Within AM05, Hf2BO [R-3m] is found to have a density of states within about 0.4 eV of the Fermi energy of 0.289 states/eV per atom. Within DFT (PBEsol), an ultrathin sheet of ordered Si0.5Ge0.5C is found to have a calculated E_gap of 2.26 eV. N substituting for O in β-cristobalite SiO2 [I-42d] (1 in 16) was studied in HSE06@PBE, where its calculated largest gap near EF equals 3.609 eV, its calculated energy separation between the highest filled and lowest empty states equals 2.837 eV, its total spin magnetic moment of the cell equals 1 μB and its largest local spin magnetic moment μ_spin equals 0.286 μB. In the lab, undoped SiO2 (phase not stated) shows a band gap of 9.0 eV (300 K). Within PET-OMat-S (machine-learned potential), a Nb-for-W substitution (Nb_W) (site 2 of 2) in MoS8VW2 [Pmm2] (1 out of 4) (remark: doubtful: it includes the strain energy of another functional's geometry) is found to have an energy of substitution of -0.37 eV. gallium arsenide (1 1 0) (film thickness 4.0 Å) was studied in vdW-DF-C09, where its electron affinity (EA) equals 3.58 eV. As measured, it has an electron affinity of 4.07 eV (single crystal, (110) face, photoelectric threshold minus gap). A Cl-for-Se substitution (ClSe) in ordered ZnSe0.5Te0.5 [R3m] (1 out of 7) was studied in DFT (PBEsol), where its energy of substitution equals 1.02 eV. Within DFT-LDA, neutral Se on the Te site (SeTe) in ordered CdSe0.5Te0.5 [P3m1] (relative to the pure elements, supercell of 36 atoms) is found to have an energy of formation of -0.36 eV. Co4Pd3 [C2/m] was studied in SevenNet-l3i5 (machine-learned potential), where its isotropic shear modulus μ (Hill approximation) equals 58.09 GPa, its aggregate Young's modulus Y (VRH) equals 155.9 GPa and its Poisson's ratio (Voigt–Reuss–Hill average) equals 0.342. HfPtSi (0 1 0) [Pnma] (film thickness 3.9 Å) was studied in r2SCAN meta-GGA, where its electron work function equals 4.43 eV. A neutral S-site vacancy (VS) in a sheet of hafnium disulfide (36-site supercell, μ_S at the S-rich limit) was studied in PET-OMat-S+D3(BJ) (machine-learned potential), where its energy of formation equals 3.36 eV. palladium (1 1 1) (film thickness 6.8 Å) was studied in PET-OMAD-S (machine-learned potential), where its E_surf equals 1.56 J/m². When Pd (fcc, Fm-3m) is measured, the mean surface energy is 2.1 J/m². Within DFT (PBEsol), the (110) surface of CoCuAl2 [P4/mmm] (6.1 Å film) is found to have a nearest-neighbor distance averaged over all atoms of 2.448 Å, a slab thickness d between the centres of the outermost atoms of 4.194 Å and a shortest nearest-neighbor distance of 2.369 Å. Within HSE06 hybrid DFT, O4Pb3Sn [Pm] is found to have a calculated minimum direct energy gap of 2.454 eV. calcium sulfate (1 1 0) [F-43m] (film thickness 9.0 Å) was studied in r2SCAN meta-GGA, where its calculated E_gap equals 4.86 eV. CdCu4MnS8Sn2 [Amm2] was studied in DFT (PBE), where its density of states within about 0.4 eV of the Fermi energy equals 0.118 states/eV per atom, its near-EF spin polarization equals 0.94 %, its largest local spin magnetic moment μ_spin equals 3.995 μB and its energy relative to the composition-weighted average of Cu2MnSnS4 and Cu2CdSnS4 in their I-42m forms equals 2.253 meV/atom. CN4Ti5 [Immm] was studied in r2SCAN meta-GGA, where its density of states within about 0.2 eV of the Fermi energy equals 0.372 states/eV per atom.